DFT results

TaMo3 [C2/m], (100) surface, 7.9 Å film by HSE06 => density of states within about 0.2 eV of the Fermi level 0.694 states/eV per atom
MgAg₃In₃, slab cut parallel to the (0001) plane, slab thickness of about 11 Å, indexed in the ordered cell, In atoms nearest the surface replaced with Zn by PBEsol => density of states within about 0.2 eV of the Fermi level 0.436 states/eV per atom